Computed values

Task: estimate the HSE06 on r²SCAN geometries result for Ge-doped InGaZnO4 (R3m, 25% of Zn sites substituted, 3.1×10²¹ cm⁻³) (crystal with separate Ga and Zn layers, neutral dopants in a periodic supercell, undoped r2SCAN lattice parameters, Cs site symmetry, without SOC) (remark: not checked against measurements; the host is distorted throughout the cell; the conduction band edge is ill-defined).
Answer: energy of the lowest split conduction-band-edge level in the doped crystal relative to the undoped edge -1.652 eV, unfolding weight of the lowest-energy CBM sublevel 38 %, doping-induced shift of the second-lowest level of the split conduction band edge 0.916 eV and spectral weight of the second-lowest level of the split conduction band edge 54 %

Q: What does r2SCAN give for cation-codoped polar orthorhombic HfO2 containing Al (6.25% of cation sites) and V (6.25% of cation sites) (stress-free, one SQS (Hf28Al2V2O64), homogeneous switching, polar layers become spacers and spacers become polar) (remark: the same calculation in r2SCAN+rVV10 missed its lab check; real films switch at far lower fields)?
A: The Ec,int from the path's maximum slope, forward direction is 5.5 MV/cm and the intrinsic coercive field from the maximum slope of the switching path, backward is 8.5 MV/cm.

Q: What does HSE06 give for the complex formed by fluorine incorporated on the oxygen sublattice and tungsten incorporated on the hafnium sublattice in ordered Hf0.5Zr0.5O2 in Pc (polar orthorhombic phase, Hf and Zr in alternate (001) planes, charge 0, spin 3/2, on the O site with 2 Hf and 1 Zr at a mean 2.11 Å, about C1 symmetry, nucleus: Zr with 7 O at 2.04 to 2.29 Å, 3.42 Å from the atom with the most spin)?
A: The integrated spin magnetization in the atom's Voronoi volume is 0.011 electrons, the integrated s spin density inside the atomic PAW sphere is 0.003 electrons and the d-orbital spin population in the atom's PAW sphere is 0.008 electrons.

Q: What does rev-vdW-DF2 give for an ordered monolayer of the amine C6H7N (R-NH2 → RNH2*, R = phenyl) on bare tetragonal SrTiO3(001), SrO-ended (Γ = 3.3 molecules nm⁻², 1/cell) (remark: this kind of calculation missed its lab check)?
A: The monolayer height, measured from the uncoated surface's highest atom to the molecules' highest atom with H omitted is 5.0 angstrom.

Q: What does r²SCAN + a Boltzmann size-effect model give for Ca2Pt2Cd in Immm ((101) top surface, current along [11-1], single crystal with fully diffuse surfaces) (remark: not checked against measurements; its bulk resistivity comes from a calculation that missed its lab check)?
A: The resistivity of a 5 nm wide square wire at 295 K is 52.0 uOhm cm, the resistivity of a 10 nm wide square wire at 295 K is 31.7 uOhm cm and the resistivity of a 20 nm wide square wire at 295 K is 21.4 uOhm cm.

Q: What does r2SCAN give for an O atom (bonded to 3 Ga at 1.84 to 1.87 Å) in Ga2O3 in the amorphous state (melt-quench model no. 6, without defects) (remark: such values missed their lab check; a learned potential made the glass)?
A: The ¹⁷O quadrupole coupling C_Q (eQV_zz/h) is 5.02 MHz and the asymmetry ηQ of the quadrupole coupling tensor is 0.23.

Q: What does PBEsol on HSE06 geometries give for the complex formed by oxygen incorporated on the arsenic sublattice and silicon incorporated on the gallium sublattice in zinc blende GaAs (charge -1, spin 1/2, about Cs symmetry, nucleus: O with 1 Si at 1.60 Å and 1 Ga at 1.95 Å, part of the defect, 2.95 Å from the atom with the most spin) (remark: this charge is never the stable one; not a gapped ground state in this method)?
A: The nuclear quadrupole coupling constant of ¹⁷O is -5.74 MHz and the integrated spin magnetization in the atom's Voronoi volume is 0.019 electrons.

Task: estimate the r2SCAN result for Al diffusion along the Σ5 (001) twist grain boundary in fcc Rh (remark: this method missed its lab check).
Answer: migration barrier of the Al_Rh–V_Rh complex in the [310] direction 0.66 eV, migration barrier of the Al_Rh–V_Rh complex in the [-130] direction 0.68 eV, Al interstitial/interstitialcy migration energy, [310] direction 0.69 eV and Al interstitial/interstitialcy migration energy, [-130] direction 0.70 eV

Q: What does RPBE give for Hf segregant at the coincidence interface between Mo(110) and β-Si3N4(0001) (one impurity atom per 1.05 nm², near-coincidence match of 15:2 surface cells, in-plane rotation 19.5°, misfit accommodated by straining Si3N4 3.6% and 1.5%) (remark: the same calculation in r2SCAN missed its lab check; an idealized interface, with no sites tried inside the Si3N4; the fracture surfaces are metastable)?
A: The free-surface minus interface segregation energy per solute atom (Rice-Wang, negative = embrittling), with the solute on the Mo fracture surface is 0.44 eV.

Q: What does DD-PBE0 on HSE06 geometries give for Sc on Hf's site next to interstitial Cu in monoclinic HfO2 in P21/c (charge +1, spin 1/2, about C1 symmetry, nucleus: Hf with 7 O at 2.04 to 2.27 Å, 3.76 Å from the atom with the most spin) (remark: hardly checked against measurements for such a metal; the isotropic part lacks core polarization)?
A: The ¹⁷⁷Hf isotropic hyperfine parameter a_iso is 3.10 MHz and the axial part (A∥ − A_iso)/2 of the ¹⁷⁷Hf hyperfine tensor is 0.74 MHz.

Q: What does harmonic transition-state theory on r²SCAN+rVV10//rev-vdW-DF2 give for the reaction CoCp(CO)2* → CoCp(CO)* + CO* on Co/Si-terminated CoSi2(110) (remark: the same calculation in rev-vdW-DF2 missed its lab check on barriers; it probably has a faster way to split)?
A: The log₁₀ of the forward rate constant kf (s⁻¹) at 200 °C is 7.8, the log₁₀ of the forward rate constant kf (s⁻¹) at 300 °C is 8.7, the log₁₀ of the forward rate constant kf (s⁻¹) at 400 °C is 9.4, the log10 of the reverse rate constant in s⁻¹ at 300 °C, per site at unit coverages is -3.2 and the base-10 logarithm of the reactive sticking coefficient at 300 °C is 0.0.

Task: estimate the HSE06 result for manganese incorporated on the silicon sublattice in zinc blende Si0.5Ge0.5 in F-43m (atomically ordered alloy, net charge -2, electron spin 5/2, point symmetry close to -43m).
Answer: total spin-up minus spin-down population of the Ge atoms 0.15 electrons, total spin-up minus spin-down population of the Mn atoms 4.65 electrons and total spin-up minus spin-down population of the Si atoms 0.20 electrons

Q: What does HISS give for V_O near the SiO2/Al0.25Ga0.75N interface on the polar faces of Al0.25Ga0.75N (1.0 Å into a-SiO2 from interface 1, where SiO2 meets the metal-polar (0001) face of Al0.25Ga0.75N, neighbours: 1 Al, 1 Si) (remark: one site in one model; the same calculation in HSE06 missed its lab check)?
A: The defect transition level (0/-2) above EV of Al0.25Ga0.75N is 4.47 eV.

Q: What does r²SCAN+rVV10 on rescaled rev-vdW-DF2 geometries give for H-doped Cu(100) (one substitutional dopant, site 1.8 Å below the surface) (H off-centre in the vacancy, vacancy formation energy included) (remark: the same calculation in rev-vdW-DF2 missed its lab check on pure metals)?
A: The substitution energy of H for Cu, H from gaseous ½ H2, Cu returned to solid Cu is 0.51 eV and the segregation energy relative to the equivalent site 5.4 Å below the surface (negative if this site is favored) is -0.80 eV.

Task: estimate the HSE06 result for interstitial H near the interface of Al2SiO5 on GaN(0001) (1.8 Å into the amorphous Al2SiO5 from interface 1, the Ga face, (0001), of GaN against Al2SiO5, bonded to 1 O at charge +1, bonded to 1 Si at charge -1) (remark: one site in one model; the H stays a proton, with its electrons on the stack's own atoms; this method missed its lab check).
Answer: isotropic 69Ga hyperfine parameter at the most spin-polarized atom in charge state 0 2830.2 MHz

Q: What does HSE06 give for a Si vacancy with added 4 H near the interface of Si3N4 on Si(001) (3.8 Å into the Si from interface 1) (remark: one site in one model; this method missed its lab check)?
A: The isotropic 29Si hyperfine parameter at the most spin-polarized atom in charge state +1 is -263.6 MHz.

Q: What does PBEsol with a finer k-mesh on r²SCAN+rVV10 geometries give for a shorted capacitor of polar (Pca21) Hf0.5Zr0.5O2 (001) on Ti-ended TiN(111) and under Au(111) (8 cation planes thick, ordered alloy, rock-salt TiN and fcc Au strained to fit the film, abrupt single-domain model, polarization counted from cubic fluorite, polarized away from the top interface) (remark: the same calculation in HSE06 missed its lab check; the film became distorted at an interface)?
A: The electron injection barrier at the electrode from which the polarization points away is 2.10 eV, the Schottky barrier for electrons ΦBn (P toward the contact) is 0.27 eV, the hole SBH at the interface on the tail side of the polarization vector is 1.96 eV and the EF − EV at the interface that the polarisation points towards is 3.79 eV.

Task: estimate the HSE06-D3(BJ)//r²SCAN+rVV10 result for the etch step (*Ge)3GeF + Cl2(g) → (*Ge)2GeClF + *GeCl (Cl2 breaking the Ge-Ge back bond) on Ge(111):F with one F per top Ge (cell area 1.25 nm²) (remark: not checked against measurements; a ligand bridges two atoms, which the equation doesn't show; other bonds change too).
Answer: reaction energy referenced to the separated reactants -0.77 eV

Task: estimate the ωB97X-D3(BJ) result for the reactant complex of the gas-phase silylation InF3 + SiH2Cl2 → In(SiHCl2)F2 + HF (singlet).
Answer: H-F bond distance (bond that forms during the reaction) 2.46 angstrom and H–F Mayer BO (bond made in the reaction) 0.00

Q: What does optB86b-vdW on r²SCAN geometries give for copper incorporated on the aluminum sublattice in Ni2Al3 in P-3m1 (most favorable crystallographically distinct site) (remark: not checked against measurements)?
A: The heat of solution of copper (references: bulk Cu and bulk Al) is 1.28 eV.

Task: estimate the r2SCAN result for F diffusion along the Σ11 (332)[1-10] symmetric tilt grain boundary in bcc Mo (remark: this method missed its lab check).
Answer: relative stability of substitutional F (energy above the lowest-energy F state there) 0.89 eV and energy of F in the interstitial position above its ground-state configuration there 0.00 eV

Q: What does ωB97M-V//r²SCAN+rVV10 give for the ligand transfer F* + SiCl(CH3)3 → Cl* + SiF(CH3)3, which hands Cl to a top In atom (originally bonded to 6 F) on (01-12) facet of InF3 (cell area 1.17 nm²) (remark: not checked against measurements)?
A: The adsorption energy E_ads prior to reaction, with negative values for exothermic adsorption is -0.46 eV, the reaction energy at infinite separation of both reactants and products is -0.71 eV, the E(adsorbed products) − E(separated reactants) is -1.30 eV and the energy change on desorption of the gaseous product is 0.58 eV.

Task: estimate the r2SCAN result for an O atom (bonded to 1 In, 2 Ga and 1 Zn; to 1 In and 2 Ga without the defect; 3.61 Å from the defect) at interstitial H (charge +1; as a hydroxyl; nearest metals Zn at 2.4 Å, Ga at 2.4 Å, In at 2.4 Å, Zn at 2.6 Å and In at 2.7 Å) in amorphous In-Ga-Zn-O (In:Ga:Zn = 2:1:3) (remark: not checked against measurements; a learned potential made the glass; includes a lasting rearrangement of the glass; without the cell's charged background, about 0.2 eV higher per unit of positive charge; with the core hole its sign may differ).
Answer: ΔEB(O 1s, initial state) with respect to the pristine-film O average 0.54 eV and initial-state contribution to the O 1s binding energy shift, referenced to the same atom with no defect present 0.51 eV

Q: What does r²SCAN+rVV10 give for planar-constrained hexagonal h-Al0.75Sc0.25N doped with Si on 6.25% of cation sites and charge-balanced by 2.08% cation vacancies (pinned to the wurtzite polymorph's (0001) surface mesh, biaxial in-plane strain of -1%, cation disorder from a single Al32Sc12Si3N48 SQS)?
A: The average Bader charge of Al is 2.52 e, the average Bader charge of Sc is 1.85 e, the average Bader charge of Si is 3.16 e and the average Bader charge of N is -2.34 e.

Task: estimate the r2SCAN result for an O atom (bonded to 2 In and 2 Ga at 1.83 to 2.33 Å) in amorphous In-Ga oxide (In:Ga = 1:2) (defect-free, quenched sample 3) (remark: such values missed their lab check; a learned potential made the glass).
Answer: ¹⁷O quadrupole coupling C_Q (eQV_zz/h) -2.30 MHz and asymmetry ηQ of the quadrupole coupling tensor 0.88

Task: estimate the PBEsol ΔSCF on HSE06 geometries result for an N atom (bonded to 3 Ga at 1.84 Å; 2.1 Å from the defect's centre; 6.1 Å into the GaN from the interface at the N face (000-1) of GaN) at a Ga vacancy (charge -3; 6.1 Å into the GaN from the interface at the Ga face (0001) of GaN) in a stack of Al2O3 on GaN(0001) (remark: atoms' shifts narrowly missed their lab check; one small model of the interface; the glass has partly ordered).
Answer: N 1s binding energy shift referenced to the average in the interior of defect-free GaN -2.41 eV, initial-state part of ΔEB(N 1s) w.r.t. the mean EB of interior sites in GaN with the defect absent -2.47 eV and screening contribution to the N 1s core-level shift, referenced to the average inside the GaN without the defect 0.06 eV

Q: What does HSE06 ΔSCF on r²SCAN geometries give for an In atom (with a share of the trapped electrons; neighbours O at 2.17, 2.18, 2.30 and 2.35 Å; nearest metal In at 2.87 Å; 4.0 Å from the defect) at interstitial H (charge -1; as a hydroxyl; nearest metals Ga at 2.4 Å, Ga at 2.4 Å, In at 3.0 Å, In at 3.0 Å and Zn at 3.3 Å) in amorphous In-Ga-Zn-O (In:Ga:Zn = 3:1:1) (remark: not checked against measurements; a learned potential made the glass; metals trap two of the electrons, and in HSE06 such forms are almost never as stable as charge +1; includes a lasting rearrangement of the glass; without the cell's charged background, about 0.2 eV higher per unit of positive charge)?
A: The In 3d core-level shift (CLS) from the mean In binding energy in the pristine film is -0.12 eV.

Q: What does ωB97M-V/SMD//B3LYP-D4 give for the transition state in the aqueous cleavage of the Si-C bond of Si(OH)2-CH2 in the ring Si(OH)2CH2(SiH2CH2) (a cluster model of SiC or SiCO) by water (3 further explicit waters, in pure water, direct path with no adduct; at this point: Si-O forms, Si-C breaks and 4 H transfers)?
A: The Wiberg bond order (WBO) of the silicon–carbon bond to the leaving group is 0.19, the intrinsic atomic orbital (IAO) charge on the Si center is 1.77 e, the net atomic charge of the leaving C from IAO population analysis is -1.25 e and the Wiberg index for the partially formed Si-O bond is 0.64.

Q: What does r2SCAN give for a Ga atom (bonded to 4 O; 3.61 Å from the defect) at an O vacancy (charge +2; the missing O was bonded to 2 Ga and 1 Zn; nearest metals Ga at 1.6 Å, Ga at 2.4 Å, Zn at 2.8 Å, Ga at 3.4 Å and Ga at 3.6 Å) in amorphous Ga-Zn oxide (Ga:Zn = 5:1) (remark: such values missed their lab check; a learned potential made the glass)?
A: The quadrupole interaction constant C_Q of the ⁷¹Ga nucleus is -11.1 MHz and the asymmetry ηQ of the quadrupole coupling tensor is 0.45.

Task: estimate the ωB97M-V/C-PCM//B3LYP-D4 result for the aqueous cleavage of the Si-N bond of Si(CH3)(NH2)2-NHSiH3 (a cluster model of SiCN) by HF2⁻ with NH4⁺ (3 further explicit waters, etchant at 1 mol/L, its parts already together, associative path) (remark: this method missed its lab check).
Answer: Gibbs free energy of association of the separated reactants into the reactant complex at 25 °C 26.2 kJ mol⁻¹, relative Gibbs energy of TS1 (Si-F formation, 25 °C, separated reactants taken as zero) 38.7 kJ mol⁻¹, Gibbs free energy at 25 °C of adduct intermediate Int1 referenced to the infinitely separated reactants -20.3 kJ mol⁻¹, ΔG‡(TS2, H transfer) measured from the separated reactants at 25 °C -2.5 kJ mol⁻¹, ΔG of the second intermediate vs. separated reactants (adduct, 25 °C) -20.0 kJ mol⁻¹ and TS3 free energy referenced to the free reactants (Si-F bond making, 25 °C) 16.3 kJ mol⁻¹

Task: estimate the optB88-vdW//rev-vdW-DF2 result for the reaction TiF4* → TiF3* + F* on Al-terminated Al3Ti(110) precovered with 15.0 F per nm² (1.4 nm² cell) (remark: the same calculation in rev-vdW-DF2 missed its lab check on clean surfaces' barriers; the surface itself rearranges; an adsorbed state may be short-lived; the layer has a lower arrangement that the search missed; the layer rearranges into a higher form than its reference, and a lower one may exist; may include a further rebuilding of the surface; a lower path, on which other bonds change too, may exist; only an estimate, as no saddle converged).
Answer: transition-state energy relative to the adsorbed reactant 2.35 eV

Task: estimate the r²SCAN with half a core hole result for an O atom (neighbours Zn at 1.98 Å (which has 4 O), Zn at 1.99 Å (4 O), Zn at 2.00 Å (4 O), Zn at 2.06 Å (4 O)) in amorphous In-Zn mixed oxide with a molar In-to-Zn ratio of 1:5 (no defects, quench #1, broadening = 1 eV, energy calibrated to expt. ZnO peak) (remark: such values missed their lab check; a learned potential made the glass).
Answer: rising-edge energy at 0.25 Mb in the O K-edge absorption spectrum 532.11 eV, spectral centroid Ec of the oxygen K-edge absorption in the range 528 to 548 eV 538.63 eV, energy position of peak 1 of 2 in the O K-edge X-ray absorption near-edge structure 536.1 eV and E_peak (O K-edge XAS, 2nd of 2 peaks) 545.9 eV